DFT results

When the monoclinic TaMo<sub>2</sub>Si<sub>6</sub>(100) surface (C2/m) (d<sub>slab</sub> = 11.8 Å) is calculated with MACE-MPA-0 (machine-learned potential), the surface energy is 2.4 J/m2.